Computed values

DFT-PBEsol predicts that intermetallic Co2FeAl(110) surface (space group Fm-3m) (6.0 Å film) has a mean distance to the nearest neighbour of 2.402 Å, a distance between the film's outermost nuclei of 4.249 Å and a shortest distance between two atoms of 2.382 Å.
DFT-PBEsol predicts that the (110) surface of TiNbRu2 (space group P4/mmm) (4.3 Å film) has a mean distance to the nearest neighbour of 2.545 Å, a distance between the film's outermost nuclei of 2.227 Å and a shortest distance between two atoms of 2.536 Å.
DFT-PBEsol gives intermetallic CoFe(010) surface (space group Cmmm) (4.0 Å film) a mean distance to the nearest neighbour of 2.355 Å, a distance between the film's outermost nuclei of 2.034 Å and a shortest distance between two atoms of 2.296 Å.
DFT-PBEsol predicts that a (110)-oriented surface of KAlTi2O6 (potassium aluminum titanium oxide) (space group Amm2) (6.4 Å film) has a mean distance to the nearest neighbour of 1.837 Å, a distance between the film's outermost nuclei of 5.372 Å and a shortest distance between two atoms of 1.684 Å.
DFT-PBE gives a (100)-oriented surface of LiBeAs (lithium beryllium arsenide) (space group P4/nmm) (5.6 Å film) a mean distance to the nearest neighbour of 2.357 Å, a distance between the film's outermost nuclei of 4.079 Å and a shortest distance between two atoms of 2.182 Å.
DFT-PBE predicts that a (010)-oriented surface of huanzalaite (magnesium wolframate) (11.5 Å film) has a mean distance to the nearest neighbour of 1.870 Å, a distance between the film's outermost nuclei of 10.13 Å and a shortest distance between two atoms of 1.791 Å.
DFT-PBE predicts that a (001)-oriented surface of HfPtSi (hafnium platinum silicide) (space group Pnma) (3.8 Å film) has a mean distance to the nearest neighbour of 2.492 Å, a distance between the film's outermost nuclei of 2.259 Å and a shortest distance between two atoms of 2.369 Å.
DFT-PBEsol predicts that a (0001) film of Fe (about 10 Å thick, with Co for the outermost Fe) (remark: doubtful) has a mean distance to the nearest neighbour of 2.397 Å, a height between the outermost atoms of 7.787 Å and a distance from a replaced site to the nearest atom of the rest of the film of 2.395 Å.